LDA run on Hf₀.₅Zr₀.₅O₂ with niobium on 12.5% of its cation sites and charge-compensating vacancies on 3.12% of its cation sites, in the polar orthorhombic Pca2_1 phase, stress-free, one quasi-random Zr14Hf13Nb4O64 cell, uniform polarization reversal with oxygen crossing the cation planes, through Pbcm (remark: not checked against measurements) finished: switching barrier E_b = 145.4 meV per formula unit, E_reversed − E_initial (dopants fixed in place) = 2.3 meV per formula unit, ferroelectric polarization P_s along c, half of the total reversal 2P_s = 65.9 μC/cm²
LDA run on w-GaN:Sc with Sc at 25% of cation sites, (0001) film at +3% biaxial strain, one quasi-random Ga36Sc12N48 cell, uniform polarization reversal through the layered hexagonal structure (remark: not checked against measurements) finished: switching barrier E_b = 224.3 meV per formula unit, E_reversed − E_initial (dopants fixed in place) = 2.6 meV per formula unit
r2SCAN run on polar orthorhombic (Pca21) ZrO2 with Gd on 6.25% of the cation sites and compensating vacancies on 1.56% of the O sites, (001) film at 0% biaxial strain, one quasi-random Zr30Gd2O63 cell, lowest unconstrained path found for polarization reversal in 32 formula units (remark: not checked against measurements) finished: switching barrier E_b = 18.5 meV per formula unit
r2SCAN+rVV10 run on Pca21-phase ZrO₂ doped with 12.5% Y and 6.25% Ti (cation-site basis) and containing 3.12% compensating O vacancies (O-site basis), stress-free, one quasi-random Zr26Y4Ti2O62 cell, lowest unconstrained path found for polarization reversal in 32 formula units (remark: not checked against measurements; the polar phase is strongly distorted) finished: switching barrier E_b = 55.8 meV per formula unit
r2SCAN run on polar orthorhombic (Pca2_1) ZrO₂, La on 6.25% of cation sites, compensating O vacancies on 1.56% of O sites, uncompensated O vacancies on 1.56% of O sites, stress-free, one quasi-random Zr30La2O62 cell, uniform polarization reversal through the tetragonal structure (remark: not checked against measurements; an electronic state is unsure) finished: switching barrier E_b = 48.8 meV per formula unit, E_reversed − E_initial (dopants fixed in place) = 44.7 meV per formula unit, ferroelectric polarization P_s along c, half of the total reversal 2P_s = 39.7 μC/cm²
HSE06 on r2SCAN+rVV10 geometries run on ZrO₂:Mn (Pca2₁, 6.25% cation-site substitution, 3.12% of O sites vacant for charge balance), stress-free, one quasi-random Zr30Mn2O62 cell, lowest unconstrained path found for polarization reversal in 32 formula units (remark: not checked against measurements; its saddle is one of uniform reversal) finished: switching barrier E_b = 23.5 meV per formula unit
LDA run on w-ZnO:Be with Be at 4.17% of cation sites, stress-free, one quasi-random Zn46Be2O48 cell, uniform polarization reversal through the layered hexagonal structure (remark: not checked against measurements) finished: switching barrier E_b = 143.8 meV per formula unit, E_reversed − E_initial (dopants fixed in place) = 0.0 meV per formula unit, ferroelectric polarization P_s along c, half of the total reversal 2P_s = 89.8 μC/cm²
PBEsol run on wurtzite AlN with La on 16.7% of the cation sites, (0001) film at -3% biaxial strain, one quasi-random Al40La8N48 cell, lowest unconstrained path found for polarization reversal in 48 formula units (remark: not checked against measurements) finished: switching barrier E_b = 52.1 meV per formula unit
PBEsol run on Hf₀.₅Zr₀.₅O₂:Al (Pca2₁, 6.25% cation-site substitution, 1.56% of O sites vacant for charge balance), (001) film at -2% biaxial strain, one quasi-random Hf15Zr15Al2O63 cell, uniform polarization reversal with the polar and spacer layers swapping roles (remark: not checked against measurements) finished: switching barrier E_b = 38.8 meV per formula unit, E_reversed − E_initial (dopants fixed in place) = 30.3 meV per formula unit, ferroelectric polarization P_s along c, half of the total reversal 2P_s = 48.1 μC/cm²
LDA run on polar orthorhombic (Pca21) Hf0.5Zr0.5O2 with Mg on 3.12% of the cation sites and compensating vacancies on 1.56% of the O sites, (111) film at +2% biaxial strain, one quasi-random Zr16Hf15MgO63 cell, uniform polarization reversal through the tetragonal structure (remark: not checked against measurements) finished: switching barrier E_b = 29.1 meV per formula unit, E_reversed − E_initial (dopants fixed in place) = 4.7 meV per formula unit, ferroelectric polarization P_s along c, half of the total reversal 2P_s = 47.1 μC/cm²
LDA run on Pca21-phase ZrO₂ doped with 12.5% Y and 6.25% Si (cation-site basis) and containing 3.12% compensating O vacancies (O-site basis), stress-free, one quasi-random Zr26Y4Si2O62 cell, lowest unconstrained path found for polarization reversal in 32 formula units (remark: not checked against measurements) finished: switching barrier E_b = 69.5 meV per formula unit
r2SCAN+rVV10 run on wurtzite AlN with Mg on 4.17% of the cation sites and Ta on 2.08% of the cation sites, stress-free, one quasi-random Al45Mg2TaN48 cell, uniform polarization reversal through the layered hexagonal structure (remark: not checked against measurements) finished: switching barrier E_b = 193.5 meV per formula unit, E_reversed − E_initial (dopants fixed in place) = 1.2 meV per formula unit, ferroelectric polarization P_s along c, half of the total reversal 2P_s = 132.5 μC/cm²
LDA run on wurtzite-type AlN with magnesium substituted on 25% and silicon on 25% of the cation sites, stress-free, one quasi-random Al24Mg12Si12N48 cell, uniform polarization reversal through the layered hexagonal structure (remark: not checked against measurements) finished: switching barrier E_b = 224.3 meV per formula unit, E_reversed − E_initial (dopants fixed in place) = 16.6 meV per formula unit, ferroelectric polarization P_s along c, half of the total reversal 2P_s = 134.5 μC/cm²
r2SCAN+rVV10 run on HfO₂:Yb (Pca2₁, 12.5% cation-site substitution, 3.12% of O sites vacant for charge balance), stress-free, one quasi-random Hf28Yb4O62 cell, uniform polarization reversal with the polar and spacer layers swapping roles (remark: not checked against measurements) finished: switching barrier E_b = 50.3 meV per formula unit, E_reversed − E_initial (dopants fixed in place) = 37.6 meV per formula unit, ferroelectric polarization P_s along c, half of the total reversal 2P_s = 44.4 μC/cm²
r2SCAN+rVV10 run on Pca2₁ ZrO₂ with La on 3.12% and Nb on 3.12% of the cation sites, stress-free, one quasi-random Zr30LaNbO64 cell, uniform polarization reversal through the tetragonal structure (remark: not checked against measurements) finished: switching barrier E_b = 35.2 meV per formula unit, E_reversed − E_initial (dopants fixed in place) = -4.3 meV per formula unit, ferroelectric polarization P_s along c, half of the total reversal 2P_s = 52.6 μC/cm²
RPA@r2SCAN on r2SCAN+rVV10 geometries run on wurtzite GaN, (0001) film at +3% biaxial strain, uniform polarization reversal through the layered hexagonal structure (remark: not checked against measurements) finished: switching barrier E_b = 447.3 meV per formula unit
LDA run on Pca2₁ HfO₂ with 12.5% Ta on cation sites and 6.25% N on anion sites, stress-free, one quasi-random Hf28Ta4O60N4 cell, uniform polarization reversal with oxygen crossing the cation planes, through Pbcm (remark: not checked against measurements) finished: switching barrier E_b = 152.9 meV per formula unit, E_reversed − E_initial (dopants fixed in place) = 3.3 meV per formula unit, ferroelectric polarization P_s along c, half of the total reversal 2P_s = 67.0 μC/cm²
r2SCAN+rVV10 run on Hf₀.₅Zr₀.₅O₂:Ga (Pca2₁, 6.25% cation-site substitution, 1.56% of O sites vacant for charge balance), (111) film at -1% biaxial strain, one quasi-random Hf15Zr15Ga2O63 cell, uniform polarization reversal with the polar and spacer layers swapping roles (remark: not checked against measurements) finished: switching barrier E_b = 34.7 meV per formula unit, E_reversed − E_initial (dopants fixed in place) = 18.0 meV per formula unit, ferroelectric polarization P_s along c, half of the total reversal 2P_s = 44.1 μC/cm², spontaneous polarisation normal to the film surface, P_s,⊥ = 26.1 μC/cm²
PBEsol run on polar orthorhombic (Pca21) Hf0.5Zr0.5O2 with Lu on 3.12% of the cation sites and Ta on 3.12% of the cation sites, stress-free, one quasi-random Hf15Zr15LuTaO64 cell, uniform polarization reversal through the tetragonal structure (remark: not checked against measurements) finished: switching barrier E_b = 56.9 meV per formula unit, E_reversed − E_initial (dopants fixed in place) = -0.6 meV per formula unit, ferroelectric polarization P_s along c, half of the total reversal 2P_s = 54.3 μC/cm²
PBEsol run on polar o-Hf₀.₅Zr₀.₅O₂ with 6.25% of the cations replaced by Ti, (111) film at +1% biaxial strain, one quasi-random Hf15Zr15Ti2O64 cell, lowest unconstrained path found for polarization reversal in 32 formula units (remark: not checked against measurements) finished: switching barrier E_b = 45.2 meV per formula unit
HSE06 on r2SCAN+rVV10 geometries run on wurtzite GaN with Y on 33.3% of the cation sites, stress-free, one quasi-random Ga32Y16N48 cell, lowest unconstrained path found for polarization reversal in 48 formula units (remark: not checked against measurements) finished: switching barrier E_b = 45.5 meV per formula unit
LDA run on Hf₀.₅Zr₀.₅O₂:Sc (Pca2₁, 6.25% cation-site substitution, 1.56% of O sites vacant for charge balance), (001) film at -2% biaxial strain, one quasi-random Hf15Zr15Sc2O63 cell, uniform polarization reversal with the polar and spacer layers swapping roles (remark: not checked against measurements) finished: switching barrier E_b = 49.0 meV per formula unit, E_reversed − E_initial (dopants fixed in place) = 19.6 meV per formula unit, ferroelectric polarization P_s along c, half of the total reversal 2P_s = 57.1 μC/cm²
LDA run on w-AlN:In with In at 50% of cation sites, stress-free, one quasi-random Al24In24N48 cell, lowest unconstrained path found for polarization reversal in 48 formula units (remark: not checked against measurements) finished: switching barrier E_b = 95.7 meV per formula unit
LDA run on w-Al₀.₈₃Sc₀.₁₇N:Lu with Lu at 16.7% of cation sites, stress-free, one quasi-random Al32Sc8Lu8N48 cell, lowest unconstrained path found for polarization reversal in 48 formula units (remark: not checked against measurements) finished: switching barrier E_b = 60.3 meV per formula unit